First-principles data

Within a learned potential, on slabs that it relaxed and DFT didn't, cyanogen [Pbca] is found to have a Wulff-averaged surface energy from slabs optimized by a machine learning interatomic potential without DFT relaxation of 0.10 J m⁻², a relative area of the predominant {hkl} family on the equilibrium crystal shape (ECS), from MLIP-optimized slabs without DFT reoptimization of 43 %, a flatness of the equilibrium crystal shape from slabs relaxed with a machine-learning potential rather than DFT of 1.18, an elongation of the Wulff construction from slabs optimized with a machine learning interatomic potential but not with DFT of 1.24 and a Wulff shape sphericity (MLIP-relaxed slabs, no DFT relaxation) of 0.93.

BaPd5Si12 [C2/m] was studied in a learned potential, on slabs that it relaxed and DFT didn't, where its Wulff-averaged surface energy from slabs optimized by a machine learning interatomic potential without DFT relaxation equals 1.25 J m⁻², its relative area of the predominant {hkl} family on the equilibrium crystal shape (ECS), from MLIP-optimized slabs without DFT reoptimization equals 14 %, its flatness of the equilibrium crystal shape from slabs relaxed with a machine-learning potential rather than DFT equals 1.12, its elongation of the Wulff construction from slabs optimized with a machine learning interatomic potential but not with DFT equals 1.03 and its Wulff shape sphericity (MLIP-relaxed slabs, no DFT relaxation) equals 0.97.

Ba3Ir2O7 [I4/mmm] was studied in a learned potential, on slabs that it relaxed and DFT didn't, where its Wulff-averaged surface energy from slabs optimized by a machine learning interatomic potential without DFT relaxation equals 0.83 J m⁻², its relative area of the predominant {hkl} family on the equilibrium crystal shape (ECS), from MLIP-optimized slabs without DFT reoptimization equals 50 %, its flatness of the equilibrium crystal shape from slabs relaxed with a machine-learning potential rather than DFT equals 1.862, its elongation of the Wulff construction from slabs optimized with a machine learning interatomic potential but not with DFT equals 1 and its Wulff shape sphericity (MLIP-relaxed slabs, no DFT relaxation) equals 0.83.

Within a learned potential, on slabs that it relaxed and DFT didn't, Pr6GeN4 [Cmcm] is found to have a Wulff-averaged surface energy from slabs optimized by a machine learning interatomic potential without DFT relaxation of 1.18 J m⁻², a relative area of the predominant {hkl} family on the equilibrium crystal shape (ECS), from MLIP-optimized slabs without DFT reoptimization of 38 %, a flatness of the equilibrium crystal shape from slabs relaxed with a machine-learning potential rather than DFT of 1.037, an elongation of the Wulff construction from slabs optimized with a machine learning interatomic potential but not with DFT of 1.14 and a Wulff shape sphericity (MLIP-relaxed slabs, no DFT relaxation) of 0.92.

Within a learned potential, on slabs that it relaxed and DFT didn't, ZnSnBi2 [I-42d] (face: (0 0 1)) is found to have a Wulff-averaged surface energy from slabs optimized by a machine learning interatomic potential without DFT relaxation of 0.50 J m⁻², a relative area of the predominant {hkl} family on the equilibrium crystal shape (ECS), from MLIP-optimized slabs without DFT reoptimization of 23 %, a flatness of the equilibrium crystal shape from slabs relaxed with a machine-learning potential rather than DFT of 1.01, an elongation of the Wulff construction from slabs optimized with a machine learning interatomic potential but not with DFT of 1, a Wulff shape sphericity (MLIP-relaxed slabs, no DFT relaxation) of 0.98 and a proportion of the equilibrium habit covered by {001} faces, based on MLP-relaxed slabs without DFT re-relaxation of 0.00 %.

Within a learned potential, on slabs that it relaxed and DFT didn't, BaMn3O6 [C2/m] is found to have a Wulff-averaged surface energy from slabs optimized by a machine learning interatomic potential without DFT relaxation of 0.932 J m⁻², a relative area of the predominant {hkl} family on the equilibrium crystal shape (ECS), from MLIP-optimized slabs without DFT reoptimization of 16 %, a flatness of the equilibrium crystal shape from slabs relaxed with a machine-learning potential rather than DFT of 1.12, an elongation of the Wulff construction from slabs optimized with a machine learning interatomic potential but not with DFT of 1.15 and a Wulff shape sphericity (MLIP-relaxed slabs, no DFT relaxation) of 0.92.

Within a learned potential, on slabs that it relaxed and DFT didn't, TiNb3O6 [R-3] is found to have a Wulff-averaged surface energy from slabs optimized by a machine learning interatomic potential without DFT relaxation of 1.13 J m⁻², a relative area of the predominant {hkl} family on the equilibrium crystal shape (ECS), from MLIP-optimized slabs without DFT reoptimization of 95 %, a flatness of the equilibrium crystal shape from slabs relaxed with a machine-learning potential rather than DFT of 1, an elongation of the Wulff construction from slabs optimized with a machine learning interatomic potential but not with DFT of 1.46 and a Wulff shape sphericity (MLIP-relaxed slabs, no DFT relaxation) of 0.805.

Within a learned potential, on slabs that it relaxed and DFT didn't, LaPdGa6 [P4/mmm] is found to have a Wulff-averaged surface energy from slabs optimized by a machine learning interatomic potential without DFT relaxation of 1.14 J m⁻², a relative area of the predominant {hkl} family on the equilibrium crystal shape (ECS), from MLIP-optimized slabs without DFT reoptimization of 43 %, a flatness of the equilibrium crystal shape from slabs relaxed with a machine-learning potential rather than DFT of 1.01, an elongation of the Wulff construction from slabs optimized with a machine learning interatomic potential but not with DFT of 1 and a Wulff shape sphericity (MLIP-relaxed slabs, no DFT relaxation) of 0.95.